zirconium copper silicide (ZrCuSi2) (P4/nmm, No. 129), (100) facet, 7.4-Å-thick slab
functional: DFT (PBEsol)
vacuum work function: 4.39 eV

Cr3Ir intermetallic (Pm-3n, No. 223), Al-for-Ir substitution, on 1 of 8 sublattice sites
functional: hybrid DFT (HSE06)
substitution energy E_sub: -0.61 eV

Pt5SnSb (P4/mmm), Bi substituting for Sb, 1 in 4
functional: DFT (r2SCAN)
substitution energy E_sub: 1.05 eV

B5N4P (Imm2, No. 44), neutral Li interstitial, 70-atom supercell, referenced to the pure elements
functional: vdW-DF2
remark: doubtful: it includes the strain energy of another functional's geometry
defect formation enthalpy ΔHf: 5.62 eV